Calculated properties

When gaseous NCl⁺ (doublet, cation of: nitrogen monochloride) is calculated with ωB97X-D3(BJ), the d(N–Cl) is 1.482 angstrom. When an O atom (bonded to 1 In, 1 Ga and 1 Zn; 3.54 Å from the defect) at an O vacancy holding one H (charge -1; as H on metal; the missing O was bonded to 2 In and 2 Zn; nearest metals Zn at 2.1 Å, In at 2.2 Å, In at 2.3 Å, Zn at 2.3 Å and Ga at 3.4 Å) in amorphous InGaZnO4 with a low mass density of 5.24 g cm⁻³ is calculated with HSE06 on r2SCAN geometries (remark: such values missed their lab check; a learned potential made the glass; it may ionize in a larger cell; metals trap two of the electrons, and in HSE06 such forms are almost never as stable as charge +1), the NQCC C_Q for ¹⁷O is 5.80 MHz. When Mo on Hf's site in monoclinic HfO2 (space group P21/c) (charge -3, spin 1/2, about C1 symmetry, nucleus: O with 2 Hf at 1.99 to 2.08 Å and 1 Mo at 2.21 Å, 2.21 Å from the atom with the most spin) is calculated with r2SCAN on HSE06 geometries (remark: this charge is never the stable one), the ¹⁷O quadrupolar coupling constant C_Q is -1.80 MHz and the Voronoi spin population of the atom is 0.018 electrons. When the point defect As_Si in α-quartz SiO2 (charge 0, spin 1/2, about C2 symmetry, nucleus: Si with 4 O at 1.61 to 1.62 Å, 4.73 Å from the atom with the most spin, mean of 2 alike) is calculated with r2SCAN on HSE06 geometries (remark: this charge is never the stable one; the isotropic part lacks core polarization), the isotropic ²⁹Si hyperfine parameter A_iso is 0.50 MHz and the anisotropic part b of the silicon-29 hyperfine interaction (where A∥ = a + 2b) is -0.13 MHz. When the reaction [C7H5O]* + Ru(tmm)(CO)3 → [C7H5O]Ru(tmm)(CO)2* + CO (Ru(tmm)(CO)3 = tricarbonyl(trimethylenemethane)ruthenium) at a full inhibitor layer of benzaldehyde (bound by benzaldehyde → C7H5O* + ½ H2; 2.5 per nm²), less one molecule per cell, on bare Ru(0001) surface (A = 1.57 nm² per cell) is calculated with r2SCAN+rVV10, the interatomic distance between the reacting ruthenium and oxygen atoms at the transition state is 2.68 angstrom and the interatomic distance between the reacting ruthenium and carbon atoms at the transition state is 2.71 angstrom. When the etch step *IrCl2 + *Cl → IrCl3(g) (the Ir is an adatom, and takes Cl from the terrace) on Ir(111) with 5.9 Cl per nm² on its terrace (1.02 nm² cell) is calculated with r2SCAN+rVV10 (remark: not checked against measurements), the reaction energy with the adsorbed products as the final state is -0.22 eV and the E_rxn to the adsorbed product (lowest-energy configuration found) is -0.32 eV. When CHNH adsorbed on Si-terminated NiSi2(111) is calculated with optB88-vdW//rev-vdW-DF2 (remark: the same calculation in rev-vdW-DF2 missed its lab check), the formation energy taking CH4(g), NH3(g) and H2(g) as reference states is 1.66 eV. When V_O near the a-Al2O3/a-InGaZnO4 interface (distance to interface 1 = 2.4 Å, in a-InGaZnO4, nearest neighbors 2 × Ga, 1 × Zn) is calculated with HSE06 hybrid DFT (remark: one site in one model; shallow levels aren't counted; a nearby site is lower; a lower state of another sort isn't counted; a lower structure may be missing), the stable charge state q for any E_F in the a-InGaZnO4 gap is 2 e. When a Cl atom (bonded to Al of the surface) of reacted SiMeCl3 (split into CH3Cl2Si (on Al and O) and Cl (on Al)) on pristine α-Al2O3(0001) (areal coverage of 0.73 per square nanometer) is calculated with PBEsol ΔSCF on r2SCAN+rVV10 geometries (remark: its lab check passed, but had no case like this; other products may be lower), the Cl 2p3/2 core ionization energy (relative to the vacuum level of the surface with no adsorbate, calibrated using one experimental peak) is 203.10 eV. We ran r2SCAN meta-GGA on an O atom (bonded to 4 Zn; 2.58 Å from the defect) at an O vacancy holding one H (charge -1; as H on metal; the missing O was bonded to 1 Ga and 2 Zn; nearest metals Zn at 1.6 Å, Zn at 1.7 Å, Zn at 2.1 Å, Zn at 2.2 Å and Zn at 3.3 Å) in amorphous InGaZnO_x (In/Ga/Zn molar ratio 1/1/4) (remark: such values missed their lab check; a learned potential made the glass; it may ionize in a larger cell; metals trap two of the electrons, and in HSE06 such forms are almost never as stable as charge +1; includes a lasting rearrangement of the glass) and found that its NQCC C_Q for ¹⁷O is -2.56 MHz and its asymmetry parameter of the nuclear quadrupole interaction is 0.52. We ran B3LYP-D4/C-PCM on the aqueous cleavage of the Si-O bond of Si(OSiH3)2(CH3)-OSiH3 (a cluster model of a low-k organosilicate) by water (helped by ethylenediamine) (3 further explicit waters, etchant at 1 mol/L, associative path) (remark: this method missed its lab check) and found that its Gibbs free energy increase at 25 °C between the two points that define the ωB97M-V barrier is 71.9 kJ/mol. When an ordered alloy with S substituting for 1 of 8 As atoms in GaAs (space group F-43m) (neutral Ga8As7S supercell, space group F-43m, uniaxial tension along [111], all other stress components relaxed) is calculated with RPBE (remark: not checked against measurements; earlier instabilities weren't tested), the ideal tensile strength (first maximum of the true stress) is 6.51 GPa, the engineering tensile strain at peak stress is 10 % and the solute-induced relative change in the host's ideal strength in tension is -32.0 %. We ran HSE06 ΔSCF on r2SCAN geometries on an O atom (of a hydroxyl; neighbours Zn at 2.02 Å (which has 4 O), In at 2.24 Å (5 O); H at 0.985 Å; 0.98 Å from the defect) at interstitial H (charge -1; as a hydroxyl; nearest metals Zn at 2.4 Å, Zn at 2.4 Å, Zn at 2.6 Å, In at 2.6 Å and In at 2.7 Å) in amorphous InGaZnO_x (In/Ga/Zn molar ratio 3/1/2) (remark: a learned potential made the glass; it may ionize in a larger cell; metals trap two of the electrons, and in HSE06 such forms are almost never as stable as charge +1; without the cell's charged background, about 0.2 eV higher per unit of positive charge) and found that its XPS chemical shift ΔE_b of the O 1s level relative to its mean in the defect-free film is 0.83 eV. When MoO2Br2 adsorbed on a full inhibitor layer of acetylacetone (enol) (bound by Hacac → C5H7O2* + ½ H2; 3.4 per nm²) on pristine TiN(100) (A = 1.78 nm² per cell) is calculated with r2SCAN+rVV10 (remark: its electronic state is in doubt; the adsorbed precursor is ionized, so this holds only at about one per cell), the smallest separation between an O atom of the molecule and an H atom of an inhibitor is 2.27 angstrom, the height of the precursor's Mo relative to the undisturbed layer's topmost non-H atom is 2.8 angstrom and the net Bader charge of the adsorbed molecule is -0.69 e. When the gas-phase dissociative electron attachment e⁻ + AlH2(NHMe) → AlH(NHMe)⁻ + H is calculated with ωB97M-V//ωB97X-D3(BJ) (remark: not checked against measurements), the minimum energy thermochemically required for the reaction at 0 K is 2.64 eV. When an isolated W adatom at the B-type step (triangular microfacet) on Rh(111) is calculated with r2SCAN+rVV10 (remark: the adatom is metastable, as it's lower once it enters or rearranges the surface; the slab's magnetism may be an artefact), the adsorption energy difference between the foot of the step and the terrace (step minus terrace, negative if the step is favored) is -1.132 eV. We ran RPBE on the Pd3Si-terminated Fe2P-type Pd2Si(0001) / 4 atomic planes of hcp Ru(0001) / Pd3Si-terminated Fe2P-type Pd2Si(0001) junction (films in order from the bottom, supercell of 3/19/3 surface cells, strained ≤ 3.3% to match, close-packed rows of each film at 3° then 3° to those of the film below, no misorientation between the two leads) (remark: the same calculation in r2SCAN missed its lab check; an idealized interface; a lower structure may exist) and found that its work of adhesion of the interface between Ru and the upper Pd2Si is 2.40 J m⁻². We ran r2SCAN+rVV10 on P21/c Hf0.5Zr0.5O2 with 6.25% of the cations replaced by Sc, charge-balanced by O vacancies at 1.56% site concentration (ε_xx = ε_yy = 0% referred to the polar phase's (001) plane, this phase's own lowest-energy orientation, one SQS realization, Hf15Zr15Sc2O63) and found that its effective coordination number of Sc is 6.2, its mean bond distance of Sc to its bonded neighbours is 2.128 angstrom, its effective coordination number of Hf is 6.7, its mean bond distance of Hf to its bonded neighbours is 2.123 angstrom, its effective coordination number of Zr is 6.6 and its mean bond distance of Zr to its bonded neighbours is 2.136 angstrom. We ran scalar-relativistic MP2 on an isolated pair of neutral Sb and Hg atoms (lowest electronic state found, spin-unrestricted) (remark: unlike r2SCAN's) and found that its 2M_S at R = 2.4 Å is 1. When the elementary step cyclo[C(CHCH)CHCHCHCH]* + O* -> cyclo[C(CHC)CHCHCHCH]* + OH* on the Mo(110) surface is calculated with optB88-vdW//rev-vdW-DF2 (remark: not checked against measurements), the ΔE_rxn (species adsorbed separately) is 0.87 eV. When atomic H adsorbed on bare cubic TaN(100), distorted (surface concentration 0.65E14 cm-2) is calculated with RPBE (remark: distant slab atoms move, so it may depend on the cell's size; the thin slab distorts; the surface is metastable, as it has a lower form), the shortest H_ads–Ta_surf bond distance is 1.80 angstrom. We ran HSE06 ΔSCF on r2SCAN geometries on a metal with a share of the trapped electrons at an O vacancy (charge 0) in amorphous In-Ga oxide (In:Ga = 2:1) (remark: not checked against measurements; a learned potential made the glass; some sites may ionize in a larger cell; some sites include a lasting rearrangement of the glass) and found that its mean In 3d core-level binding-energy shift over 10 In sites (relative to the In mean in the defect-free film) is -0.45 eV, its lowest In 3d chemical shift from the mean indium binding energy in the defect-free film (10 sites where the atom is indium) is -0.85 eV, its In 3d core-level binding energy shift relative to the In average in the defect-free film (maximum over 10 sites where the atom is In) is 0.00 eV, its In 3d ΔBE spread (1σ over the 10 selected sites that are In) is 0.28 eV, its ΔE_B(In 3d) relative to the In average in the defect-free film (mean of the 5 sites coordinated to 4 O) is -0.50 eV and its ΔE_B(In 3d) relative to the In average in the defect-free film (mean of the 4 sites coordinated to 5 O) is -0.45 eV. We ran ωB97M-V//ωB97X-D3(BJ) on the reaction Mo(CO)2(NH3)⁺(g) → Mo(CO)2⁺(g) + NH3(g) (remark: not checked against measurements; unsure, as CCSD(T) disagrees; a ground state's spin is unsure) and found that its reaction energy for dissociation at 0 K is 1.79 eV. When an O atom (bonded to 3 Ga at 1.83 to 1.93 Å) (the lower in coupling of 2 such) in amorphous Ga2O3 (a-Ga2O3) (no defects, quench #2) is calculated with r2SCAN meta-GGA (remark: such values missed their lab check; a learned potential made the glass), the NQCC C_Q for ¹⁷O is 5.94 MHz and the asymmetry parameter of the nuclear quadrupole interaction is 0.44.